Computed values

r²SCANh gives orthorhombic BrCsMg2Se2 (No. 26) a formation energy of -1.7 eV per atom.